r²SCAN+rVV10 predicts that the reaction Al-N + NH3 → Al-NH2 + H-N of one molecule with one Al-N bond in amorphous Al3O3N (at one 1.91 Å bond picked as typical, with the attacked Al bonded to 1 O and 3 N, and the leaving N to 4 Al at angles of 87°, 113° and 114° to the bond, with the molecule beside it, before it reacts) (remark: a learned potential made the glass; other bonds change too) has a distance between the attacked Al and the leaving N of 1.93 Å, an Al–N distance (attacked atom to the molecule's N) of 3.79 Å, a r(N_mol···H_transferred) of 1.02 Å and a distance between the leaving N and the transferred H of 3.17 Å.